First-principles data

PBE+D3(BJ) gives Sb substituting for Te (site 2 of 3) in TiPtSTe3 in Pm (1 in 12) a substitutional energy of 0.21 eV.

PBE gives Zn4SO3 in P-43m a formation energy from the elements of -1.20 eV atom⁻¹.

PBEsol gives a (111) film of Ta (about 10 Å thick, with Fe for the outermost Ta) a near-Fermi-level density of states (DOS, window half-width ≈ 0.2 eV) of 1.447 states/eV per atom, a spin polarisation in the vicinity of the Fermi level of 7.73 % and a maximum local spin moment of 1.626 Bohr magnetons.

PBE predicts that InAlCuNi in I4/mmm, tetragonal has a near-Fermi-level density of states (DOS, window half-width ≈ 0.4 eV) of 0.258 states/eV per atom and a ΔH_mix relative to NiCuAl2 (P4/mmm) and NiCuIn2 (P4/mmm) of 71.65 meV per atom.

PBE gives Hg4CdSe4Te(010) in Imm2, orthorhombic (4.5 Å slab) an E_vac − E_CBM of 4.26 eV.

HSE06@PBE gives the (010) surface of Ga4PAsSb2 in Cm (8.3 Å film) an E_vac − E_CBM of 3.75 eV.

PET-OMat-S (machine-learned potential) predicts that the (010) surface of WMo in Cmmm (9.0 Å film) has a surface energy per unit area of 2.98 J/m2.

revPBE gives Sn_{In} (site 6 of 6) in In6N5P in P3m1, trigonal (doped with 16.7% tin) a near-Fermi-level density of states (DOS, window half-width ≈ 0.4 eV) of 0.151 states/eV per atom.

PBEsol predicts that Ga_{Si} (site 2 of 3) in PbSiC2 in P3m1, trigonal (1 out of 9) (remark: doubtful) has a net spin magnetization integrated over the cell of 0.249 Bohr magnetons and a maximum local spin moment of 0.028 Bohr magnetons.

BLYP gives Bi_{Ta} in W2CTa in R-3m, rhombohedral (1 out of 7) (remark: doubtful: it includes the strain energy of another functional's geometry) a substitutional energy of 2.49 eV.

r2SCAN+D3(BJ) predicts that Re_{Mo} in 2H-MoSe2 in P63/mmc, hexagonal (1 out of 8) (remark: doubtful) has a net spin magnetization integrated over the cell of 0.127 Bohr magnetons and a maximum local spin moment of 0.064 Bohr magnetons.

PBEsol gives perovskite CrYO3(100) (11.0 Å slab) (remark: not the ground state) an E_vac − E_VBM of 3.91 eV.

PBEsol0 gives the (010) surface of PbSn3O8 in Cmmm (10.4 Å film) an E_vac − E_CBM of 6.88 eV.

PBE predicts that ordered Sn0.25Ge0.75 in R3m, rhombohedral has a mean atomic volume of 27.0 Å³ per atom.

PBE predicts that MoO3 in P4/nmm has a highest zone-center phonon frequency of the computed cell of 959.4 cm-1.

WC predicts that InAl2B3SbAs5 in Cm, monoclinic (remark: doubtful) has a m_e* of 0.13 m₀.

r²SCAN gives Al2GaPAs2 in P3m1, trigonal a theoretical E_g^dir of 1.913 eV.

PBE gives the (010) surface of CaLa5 in C2/m (7.5 Å film) a near-Fermi-level density of states (DOS, window half-width ≈ 0.2 eV) of 1.871 states/eV per atom.

PBEsol predicts that a film, in (001) orientation, of IrO2 (~10 Å thick, outermost Ir replaced by Ge) has a vertical distance between the top and bottom atoms of 8.016 Å.

PBEsol0 predicts that CrKSbAsS7 in P1, triclinic has a theoretical bandgap of 2.37 eV.

PBE gives Al2AsBi(11-20) in R3m, rhombohedral (4.3 Å slab) a theoretical bandgap of 1.56 eV.

PBEsol predicts that P_{Se} (7-fold site) in ZnNa6Se4 in P63mc, hexagonal (1 out of 16) has a lattice parameter along the a axis of 9.262 Å, a length of lattice vector c of 7.117 Å, an avg. dopant–NN distance of 2.325 Å and a change in cell volume per atom of 0.000 %.

PBEsol gives ordered InP0.8Sb0.2 in R3m, rhombohedral a lowest zone-center optical phonon frequency (negative if imaginary) of 27.16 cm-1.

rVV10 gives a film, in (001) orientation, of PbS (~12 Å thick, outermost Pb replaced by Hg) an electron work function of 5.67 eV.